When P interface diffusion at the Cu(111) ∥ β-Si3N4(0001) CSL interface (periodic interface cell with 9:1 surface cells, 0° between the lattices, Si3N4 strain -0.3% × -0.3%) is calculated with RPBE (remark: the same calculation in r2SCAN missed its lab check; an idealized interface), the segregation energy from its most stable site in bulk Cu (negative if bound) is -0.43 eV. We ran DFT (r2SCAN) on Cl on O's site next to Ga on Zr's site in monoclinic ZrO2 [P21/c] (in its lowest form at each charge) (remark: not checked against measurements) and found that its relaxation volume (charge 0) is 6.7 Å³, its slope of the formation energy with tensile biaxial strain in the (001) plane (charge 0) is -32 meV/% and its slope of the formation energy with tensile strain under uniaxial stress along [100] (charge 0) is -29 meV/%. When the reaction Al(N(CH3)2)(iPr-amd)* → Al(N(CH3)2)* + iPr-amd* on Al-terminated NiAl(100) (iPr-amd: N,N'-diisopropylacetamidinate) is calculated with r2SCAN+rVV10//rev-vdW-DF2 (remark: the same calculation in rev-vdW-DF2 missed its lab check), the activation barrier from the adsorbed reactant is 0.66 eV. When H at an interstitial site in amorphous In-Mg oxide (In:Mg = 5:1 at. ratio) (145-atom model no. 1, EF = E_CBM, chemical potential from ½H2) is calculated with HISS (remark: a learned potential made the glass; not checked against measurements), the formation energy at the most stable site (charge +1) is -1.12 eV, the formation energy at the most stable site (charge -1, counting only the hydride at -1) is 0.60 eV and the formation energy at the most stable site (charge -1, as a hydroxyl beside two trapped electrons) is 0.38 eV. We ran PBE0-D3(BJ)/SMD//B3LYP-D4 on the aqueous cleavage of the Ge-O bond of Ge(OH)3-OSiH3 (a cluster model of SiGe's oxide) by HF (6 further explicit waters, etchant at 1 mol/L, associative path) (remark: this method missed its lab check) and found that its Gibbs energy of the product complex relative to the separated reactants (25 °C) is 21.2 kJ/mol. We ran RPBE on GB diffusion of Cu in the Σ5 (210)[001] symmetric tilt GB of fcc Ir (remark: the same calculation in r2SCAN missed its lab check) and found that its segregation energy from its most stable site in bulk Ir (negative if bound) is -0.18 eV. We ran r2SCAN with HSE06 band edges on Mn incorporated on the Sc sublattice in cubic scandia (Wyckoff 8a site, 6-fold coordinated by O, mean neighbour distance 2.12 Å) (remark: this method missed its lab check on levels) and found that its zero phonon line (electron capture at charge +1) is 3.03 eV, its relaxation energy (electron capture at charge +1) is 1.34 eV, its mean phonon energy (electron capture at charge +1) is 68 meV, its lower bound on the Huang Rhys factor (electron capture at charge +1) is 19.7, its classical barrier to nonradiative capture (electron capture at charge +1) is 0.54 eV and its emission width at 300 K (electron capture at charge +1) is 0.76 eV. We ran DFT-PBEsol on the step running along the [001] direction on the (110) facet of rhodium metal [Fm-3m] (average over 11-fold coordinated Rh atoms (neighbors within 3.20 Å) on the stepped (650) surface with 14.7 Å wide terraces and unreconstructed single-layer steps) and found that its outward displacement from the bulk site (normal to the vicinal surface) is 0.03 Å, its mean change in its bond lengths from the bulk is -0.6 % and its centre of its occupied d states (relative to the Fermi level) is -3.02 eV. When an O atom (bonded to 3 In and 1 Ga at 1.85 to 2.60 Å) in amorphous InGaO_x (In/Ga = 3/1) (quenched structure 5, no defects) is calculated with LAK on r2SCAN geometries (remark: such values missed their lab check; a learned potential made the glass), the quadrupole coupling C_Q of ¹⁷O is 3.60 MHz. We ran r2SCAN+rVV10 on polar orthorhombic (Pca21) ZrO2 with La on 12.5% of the cation sites and compensating vacancies on 3.12% of the O sites (clamped to the polar phase's (001) plane at +2% biaxial strain, in its own lowest orientation, one quasi-random Zr28La4O62 cell) (remark: not checked against measurements; the polar phase is strongly distorted; the best-oriented polar phase is strongly distorted) and found that its energy relative to the polar Pca21 film is -16.0 meV per formula unit. When a single H substituting for one O in amorphous In–W oxide of composition In:W = 14:1 (mean over sites, Fermi level at the conduction band minimum, against ½O2 and ½H2) is calculated with DD-PBE0 (remark: a learned potential made the glass; not checked against measurements; single trapped electrons weren't searched, and may be lower in hybrids; some of its traps are shallow in r2SCAN, and may ionise in a larger cell; at some sites another trap is over 1 eV lower), the formation energy (charge -1) is 4.72 eV. We ran PBEsol on HSE06 geometries on Hf incorporated on the Al sublattice adjacent to Sc incorporated on the Al sublattice in aluminum nitride (charge -1, spin 1, about Cs symmetry, nucleus: Al with 4 N at 1.84 to 1.89 Å, 3.24 Å from the atom with the most spin, mean of 2 alike) and found that its quadrupole coupling eQVzz/h of ²⁷Al is 2.58 MHz and its net spin on the atom (in its Voronoi cell) is 0.013 electrons. We ran hybrid DFT (HSE06) on La incorporated on the Al sublattice adjacent to Si incorporated on the Al sublattice in corundum (aluminum oxide) (ground-state structure at each charge state q) (remark: not checked against measurements) and found that its lowest principal value of the elastic dipole (positive if it expands the crystal) (charge +1, Fermi level at the valence band top) is 19.3 eV, its middle principal value of the elastic dipole (positive if it expands the crystal) (charge +1, Fermi level at the valence band top) is 26.0 eV and its highest principal value of the elastic dipole (positive if it expands the crystal) (charge +1, Fermi level at the valence band top) is 26.0 eV. We ran RPBE on W substituting for Si at the coincidence interface of C54 TiSi2(001) with bcc Ta(110) (one solute atom per 1.18 nm², matched at 6:15 surface cells, rotated by 10.7°, Ta strained by 1.6% and 0.2%, with a the shortest axis and c the longest) (remark: the same calculation in r2SCAN missed its lab check; an idealized interface, with no sites tried inside the Ta; the conductor would break within itself first) and found that its Rice-Wang change in the work of separation per solute atom (negative if embrittling) (solute on the Ta fracture surface) is 2.02 eV. When As at the bcc Mo Σ5 (310)[001] symmetric tilt GB (areal solute density 1/0.78 nm⁻²) is calculated with DFT (r2SCAN) (remark: not checked against measurements), the free-surface segregation energy from a substitutional site in bulk Mo (negative if bound) (solute left where the cleavage finds it) is -3.12 eV. When brittle cleavage parallel to the (10-10) crystallographic plane of cadmium selenide [P63mc] (wurtzite, cleaved across the 2.50 Å interlayer spacing, mixed Cd/Se termination on both faces) is calculated with DFT (r2SCAN), the traction (at a rigid opening of 1.05 Å) is 5.91 GPa, the traction (at a rigid opening of 1.4 Å) is 3.99 GPa, the traction (at a rigid opening of 1.9 Å) is 2.09 GPa, the traction (at a rigid opening of 2.6 Å) is 0.80 GPa and the traction (at a rigid opening of 3.6 Å) is 0.23 GPa. We ran r2SCAN+rVV10 on the band of the rock of CH3 bonded to Si (the lower in wavenumber of 2 such; one mode per cell) at the reacting site after the step N-H* + SiMe3(NMe2) → N-SiMe2(NMe2)* + CH4 on β-Si3N4(0001) with 6.0 NH2/nm² and 6.0 NH/nm² (simulation cell of 1.5 nm²) (remark: not checked against measurements; the product may have lower forms) and found that its infrared intensity (per cell, field normal to the surface) is 0.0 km/mol. We ran LDA on r2SCAN+rVV10 geometries on a short-circuited W(110)/Hf0.5Zr0.5O2(001)/W(110) capacitor with a polar Pca2_1 film (8 cation planes thick, ordered alloy, bcc W strained to fit the film, abrupt single-domain model, polarization counted from cubic fluorite, with Sr in place of all the outermost cations and 1 O removed for each outermost cation at its top interface, polarized toward the top interface) (remark: the same calculation in HSE06 missed its lab check; the film became distorted at an interface) and found that its electron barrier (interface that the polarization points away from) is 1.55 eV, its electron barrier (interface that the polarization points toward) is 2.17 eV, its hole barrier (interface that the polarization points away from) is 2.48 eV and its hole barrier (interface that the polarization points toward) is 1.86 eV. When the He interstitial at the (4,4) quadruple Shockley stacking fault on the (0001) plane of silicon carbide [P63mc] (4H polytype, Zhdanov notation read towards the Si face, charge state 0) is calculated with HSE06 on r2SCAN geometries (VASP) (remark: not checked against measurements), the segregation energy (on the lowest site near the fault's middle, negative if bound) is -0.004 eV. We ran DD-RSH-CAM on Te on Se's site in monoclinic As2Se3 [P21/c] (on the 4e site with 2 As neighbours at a mean 2.45 Å) (remark: this charge state isn't settled) and found that its distance from the Te atom to its nearest neighbour, Se (charge +2) is 2.59 Å, its displacement of the Te atom from the lattice site (charge +2) is 0.72 Å, its distance from the Te atom to its nearest neighbour, As (charge +1) is 2.65 Å, its displacement of the Te atom from the lattice site (charge +1) is 0.30 Å, its distance from the Te atom to its nearest neighbour, As (charge 0) is 2.63 Å and its displacement of the Te atom from the lattice site (charge 0) is 0.22 Å. When an O atom (neighbours Ga at 1.81 Å (which has 4 O), Zn at 1.87 Å (3 O), In at 2.08 Å (5 O); 2.71 Å from the defect) at an O vacancy (charge 0; the missing O was bonded to 1 In, 1 Ga and 1 Zn; nearest metals Ga at 1.7 Å, In at 1.8 Å, Zn at 1.9 Å, Ga at 3.7 Å and In at 4.0 Å) in amorphous 1:2:1 indium-gallium-zinc oxide (1 eV line broadening, absolute energy scale set by the measured peak of ZnO) is calculated with LAK with a full core hole on r2SCAN geometries (remark: not checked against measurements; a learned potential made the glass), the peak cross-section of the O K-edge absorption (1st of 4 peaks) is 0.83 Mb, the peak cross-section of the O K-edge absorption (2nd of 4 peaks) is 0.77 Mb, the peak cross-section of the O K-edge absorption (3rd of 4 peaks) is 0.79 Mb and the peak cross-section of the O K-edge absorption (4th of 4 peaks) is 0.43 Mb. When In on Si's site next to Te on Si's site in diamond cubic Si [Fd-3m] (charge 0, spin 1/2, about C3v symmetry, nucleus: Si with 4 Si at 2.36 Å, 4.48 Å from the atom with the most spin, mean of 3 alike) is calculated with r2SCAN on HSE06 geometries (remark: the cell is far too small for this state; the isotropic part lacks core polarization), the isotropic ²⁹Si hyperfine coupling a is -21.6 MHz and the axial ²⁹Si hyperfine coupling b (A∥ = a + 2b) is 0.07 MHz. When polar orthorhombic (Pca21) Hf0.5Zr0.5O2 with Al on 9.38% of the cation sites and V on 9.38% of the cation sites (no applied stress, random alloy modelled by one Hf13Zr13Al3V3O64 SQS, single-domain, axis convention: 1 the longest axis, 3 parallel to P on the fluorite-referenced branch) is calculated with r2SCAN+rVV10 (remark: not checked against measurements), the elastic constant C11 is 198 GPa, the elastic constant C22 is 329 GPa, the elastic constant C33 is 359 GPa, the elastic constant C23 is 129 GPa, the elastic constant C13 is 68 GPa and the elastic constant C12 is 75 GPa. When polar orthorhombic (Pca21) HfO2 with Sr on 3.12% of the cation sites and Nb on 6.25% of the cation sites (stress-free, one Hf29Nb2SrO64 SQS, homogeneous ferroelectric reversal, oxygen shifting across the cation planes via the Pbcm phase) is calculated with HSE06 on r2SCAN+rVV10 geometries, the calculated band gap (at the transition state) is 4.72 eV. We ran r2SCAN on HSE06 geometries on Ga incorporated on the P sublattice in indium(III) phosphide (charge -1, spin 1/2, about C1 symmetry, nucleus: P with 4 In at 2.55 to 2.62 Å, 4.09 Å from the atom with the most spin) and found that its net spin on the atom (in its Voronoi cell) is 0.057 electrons. We ran r2SCAN on HSE06 geometries on Cd on Ga's site next to Cd on Ga's site in wurtzite GaN [P63mc] (charge -1, spin 1/2, about Cs symmetry, nucleus: N with 2 Ga at 1.89 Å and 2 Cd at 2.19 Å, with the most spin) and found that its quadrupole coupling eQVzz/h of ¹⁴N is 3.27 MHz and its net spin on the atom (in its Voronoi cell) is 0.500 electrons. When layered hexagonal (held flat) AlN with Mg on 12.5% of the cation sites and compensating vacancies on 4.17% of the N sites (stress-free, one quasi-random Al42Mg6N46 cell) is calculated with r2SCAN+rVV10 (remark: not checked against measurements), the lattice constant a is 3.333 Å and the lattice constant c is 4.151 Å. When one impact of a neutral 15 eV Ar atom on Si-CH3-capped amorphous SiO2 with 4.1 groups per nm² (incident along the normal, aimed at a point 0.1 Å from the highest Si atom, on a line that passes 1.28 Å from H 1.7 Å above the top and 1.40 Å from C 0.8 Å above the top, slab at 0 K, at the moment of the greatest force on the projectile) is calculated with DFT (r2SCAN) (remark: not checked against measurements; one trajectory, not a mean; a learned potential made the glass), the potential energy (relative to the slab at rest and the projectile far away) is 8.31 eV. When an O atom (bonded to 1 In, 1 Ga and 2 Zn; 3.19 Å from the defect) at interstitial H (charge -1; as a hydroxyl; nearest metals Ga at 2.4 Å, Ga at 2.8 Å, Zn at 2.8 Å, In at 2.9 Å and In at 3.1 Å) in amorphous 2:3:1 indium-gallium-zinc oxide is calculated with DFT (r2SCAN) (remark: not checked against measurements; a learned potential made the glass; it may ionize in a larger cell; metals trap two of the electrons, and in HSE06 such forms are almost never as stable as charge +1; includes a lasting rearrangement of the glass; without the cell's charged background, about 0.2 eV higher per unit of positive charge; with the core hole its sign may differ), the initial-state O 1s binding-energy shift (relative to its element's mean in the defect-free film) is -0.01 eV and the initial-state O 1s binding-energy shift (relative to the same atom without the defect) is -0.08 eV. We ran HISS on Hf on Ge's site in alpha-quartz GeO2 [P3121] (net spin 1 μB at charge +1 and 0 μB at charge 0) (remark: such values missed their lab check) and found that its effective phonon energy (charge +1, along the +1/0 configuration coordinate) is 25 meV, its relaxation energy (charge 0, from the geometry of charge +1) is 1.61 eV, its Huang Rhys factor (charge 0, from the geometry of charge +1) is 42, its effective phonon energy (charge 0, along the +1/0 configuration coordinate) is 34 meV and its emission width at 0 K (electron capture at charge +1) is 0.60 eV. We ran r2SCAN+rVV10 on rocksalt-structured AlN with 4.17% of its cation sites taken by Ga and 4.17% by Lu (zero pressure, one Al44Ga2Lu2N48 SQS) (remark: this method missed its lab check) and found that its energy relative to the wurtzite phase is 338.9 meV per formula unit. When a single Sn adatom at a close-packed step of Cu(100) is calculated with r2SCAN+rVV10, the energy at the step's foot relative to the terrace is -0.440 eV.